We ran DFT (LDA) on a neutral missing Ge atom (site 5 of 5) in SnGe11 (tin germanide) in C222 (24-atom supercell) and found that its density of states within about 0.4 eV of the Fermi level is 0.234 states/eV per atom. We ran hybrid DFT (HSE06) on Pd2Sn3 intermetallic in P63/mmc and found that its density of states within about 0.4 eV of the Fermi level is 0.277 states/eV per atom. We ran optB88-vdW on Ca4Zr3TaN8 in R-3m and found that its density of states within about 0.4 eV of the Fermi level is 0.133 states/eV per atom. We ran DFT-PBEsol on Sc6SiS5 in C2/m and found that its density of states within about 0.4 eV of the Fermi level is 0.424 states/eV per atom, its shear modulus (Hill average) is 61.86 GPa, its Young's modulus (Hill average) is 154.4 GPa, its Poisson's ratio (Hill average) is 0.248, its longitudinal speed of sound in a polycrystal is 7.146 km/s and its transverse speed of sound in a polycrystal is 4.135 km/s. When an Ag substitutional on Ir (next to 7 Ir and 5 Ti) in TiIr2 intermetallic in C2/m (site fraction 1/24) is calculated with DFT (r2SCAN), the density of states within about 0.4 eV of the Fermi level is 0.569 states/eV per atom. When a sheet of Hf2VS4Te2 is calculated with DFT (r2SCAN), the density of states within about 0.4 eV of the Fermi level is 0.284 states/eV per atom, the spin polarisation near the Fermi level is 65.97 % and the largest spin moment on one atom is 1.603 μB. When a Cd substitutional on Mg in MgScIrPt intermetallic in P4mm (site fraction 1/8) is calculated with DFT (r2SCAN), the density of states within about 0.4 eV of the Fermi level is 0.242 states/eV per atom. When HfZr2Se3Te3 in P3m1 is calculated with HSE06+D3(BJ), the density of states within about 0.4 eV of the Fermi level is 0.171 states/eV per atom. When luzonite Cu3AsS4 is calculated with r2SCAN+rVV10, the density of states within about 0.4 eV of the Fermi level is 0.167 states/eV per atom. When a S substitutional on C (next to 1 Cr and 5 Mo) in Mo5CrC6 (molybdenum chromium carbide) in Imm2 (site fraction 1/12) is calculated with DFT (r2SCAN), the density of states within about 0.4 eV of the Fermi level is 0.241 states/eV per atom. We ran r2SCAN+D3(BJ) on TiPdAu6 in C2/m and found that its density of states within about 0.4 eV of the Fermi level is 0.552 states/eV per atom. We ran OFR2 on Ta2IrRu5Si4 (tantalum iridium ruthenium silicide) in I4/mmm and found that its density of states within about 0.4 eV of the Fermi level is 0.503 states/eV per atom and its energy of mixing from TaRu3Si2 and TaIr3Si2 in the P4/mmm structure is -5.016 meV/atom. We ran DFT-PBEsol on a neutral missing Ge atom (site 8 of 9) in Sn3Ge9Si2 in P1 (28-atom supercell) and found that its density of states within about 0.4 eV of the Fermi level is 0.220 states/eV per atom. When MnRh2Pd6 intermetallic in C2/m is calculated with DFT (LDA) (remark: not the ground state), the density of states within about 0.4 eV of the Fermi level is 1.438 states/eV per atom, the spin polarisation near the Fermi level is 17.93 % and the largest spin moment on one atom is 3.531 μB. When Zr2Rh3Ni3 intermetallic in Pmmm is calculated with DFT-PBEsol, the density of states within about 0.4 eV of the Fermi level is 0.907 states/eV per atom, the spin polarisation near the Fermi level is -9.57 % and the largest spin moment on one atom is 0.235 μB. When neutral Te on the Si site (site 1 of 2) in La5Si2Te in Fmmm (32-atom supercell) is calculated with DFT (r2SCAN) (remark: doubtful: this method may have relaxed the cell to another structure than the given one), the density of states within about 0.4 eV of the Fermi level is 1.081 states/eV per atom.